DFT results

Crystal; Symmetry; Functional; Result
Sc2Se3; P-31m; DFT-r2SCAN; average volume per atom 24 Å3/atom
MgO8Ti2Zn3; C2/c; DFT-r2SCAN; "ρ 4.93 g/cm³; cohesive energy per atom 5.29 eV/atom"